Calculated properties

r2SCAN+rVV10 run on organosilicate glass (SiCOH) with one methyl group to each Si (modelled as Si22C22O33H66), reaction Si-O + NH3 → Si-NH2 + H-O of one molecule with one Si-O bond, at one 1.63 Å bond picked as typical, with the attacked Si bonded to 3 O and 1 C, and the leaving O to 2 Si at an angle of 148° to the bond, at the transition state (remark: the glass is a bond-switching model) finished: Bader charge on the attacked Si atom = 3.12 e, Bader charge of the leaving oxygen = -1.55 e, partial charge (Bader) on the molecule's N = -1.49 e, QTAIM charge of the transferred H atom = 0.56 e
harmonic transition-state theory on rev-vdW-DF2 run on CH3OH* → CH3O* + H* on the Si-terminated NbSi2(10-12) surface (remark: this method missed its lab check on barriers) finished: base-10 logarithm of the forward reaction rate constant in s⁻¹ at 200 °C = 10.2, base-10 logarithm of the forward reaction rate constant in s⁻¹ at 300 °C = 10.6, base-10 logarithm of the forward reaction rate constant in s⁻¹ at 400 °C = 10.8, common logarithm of the rate constant of the back reaction in s⁻¹ per site, at 300 °C and unit coverages = -1.1, common logarithm of the reaction probability per molecule striking the surface from the gas at 300 °C = -0.8
rev-vdW-DF2 run on CHNH on the Al-terminated (110) surface of Al3Ti finished: nearest-neighbour C_ads–Al_surf distance = 1.94 Å, nearest-neighbour C_ads–Ti_surf distance = 2.44 Å, nearest-neighbour N_ads–Al_surf distance = 1.89 Å, nearest-neighbour N_ads–Ti_surf distance = 2.37 Å, adsorbate C–H bond length = 1.10 Å, adsorbate C–N bond length = 1.38 Å
r2SCAN run on H interstitial in amorphous In-Ga-Zn-O (In:Ga:Zn = 2:1:1), mean over sites (remark: a learned potential made the glass; not checked against measurements; in r2SCAN it would probably ionise first at some sites) finished: lowest barrier for a single H hop between metal atoms, charge state -1 = 0.80 eV
RPBE on rescaled rev-vdW-DF2 geometries run on substitutional Ta atom in the top layer of Rh(110) (remark: the same calculation in rev-vdW-DF2 missed its lab check on pure metals) finished: E_sub (Ta replacing Rh, solid Ta and Rh as references) = -1.57 eV, energy of the impurity at this site relative to the same kind of site 5.2 Å deep (negative means more stable here) = 0.53 eV
PBEsol run on H-terminated Si(100)-(2×1) (one H per dimer atom), band of the bend of SiH bonded to three Si (4 modes per cell) at the reacting site after the step Si-H* + Hf(NEtMe)4 → Si-Hf(NEtMe)3* + HNEtMe, 1.2 nm² cell (remark: the product may have lower forms) finished: intensity-weighted harmonic frequency ΣI_iω_i/ΣI_i = 584 1/cm
ωB97M-V/SMD//B3LYP-D4 run on attack by the O atom of aqueous NH2OH on SiO2 (modeled by the Si(OH)F2-OSiH3 cluster) with rupture of the Si–O bond, 3 further explicit waters, etchant at 1 mol/L, associative path (remark: this method missed its lab check) finished: Eel(reactant complex) − Eel(separated reactants) = -51.2 kJ/mol, electronic energy of the first transition state (Si-O bond formation) relative to the separated reactants = -40.5 kJ/mol, first-intermediate (adduct) electronic energy relative to the free reactants = -66.6 kJ/mol, TS2 electronic energy referenced to the free reactants (Si-O bond-forming step) = -38.9 kJ/mol, electronic energy change on forming the second intermediate (an adduct) from the isolated reactants = -50.6 kJ/mol, E_rel of TS3 (3 H transfers, electronic energy, zero at isolated reactants) = -12.8 kJ/mol
PBEsol run on (111)-stacked superlattice of perovskite-structured SrTiO3 and BaTiO3, 3 and 1 cation planes in turn, stress-free, space group Cm, pseudocubic axes a ≤ b ≤ c (remark: not checked against measurements; the cell is polar, so this may be a frozen ferroelectric's response; its symmetry isn't settled; omits the quantum motion that keeps real SrTiO3 non-polar) finished: ionic polarization calculated from formal charges = 16.6 μC cm⁻²
ωB97M-V//ωB97X-D3(BJ) run on gaseous BF2(NH2), name: aminodifluoroborane (remark: not checked against measurements) finished: AIE = 10.94 eV
HSE06 on r2SCAN geometries run on amorphous In-Ga oxide (In:Ga = 1:5), Ga atom (bonded to 5 O; to 4 O without the defect; 2.39 Å from the defect) at interstitial H (charge -1; as a hydroxyl; nearest metals Ga at 2.4 Å, Ga at 2.7 Å, In at 2.7 Å, Ga at 2.9 Å and Ga at 3.6 Å) (remark: such values missed their lab check; a learned potential made the glass; metals trap two of the electrons, and in HSE06 such forms are almost never as stable as charge +1; includes a lasting rearrangement of the glass) finished: nuclear quadrupole coupling constant C_Q of ⁷¹Ga = -8.3 MHz
rev-vdW-DF2 run on CH3CH* → CH3* + CH* on the Si-terminated ZrSi2(021) surface (c < a < b) (remark: not checked against measurements) finished: reaction energy with each species adsorbed separately = -0.85 eV
rev-vdW-DF2 run on CH3C(C)C(CH2)CH2(ads) → CH2CCH2(ads) + CH3CC(ads) on RuAl(100) with Al termination (remark: not checked against measurements) finished: reaction energy with each species adsorbed separately = 0.56 eV